First-principles data

We ran DFT-r2SCAN on the (10-14) face of Ta4V9 (R-3m) and found that its E_surf is 2.64 J/m². We ran r2SCAN+rVV10 on the (11-21) face of MgCd4Te5 (P3m1) and found that its E_surf is 0.40 J/m².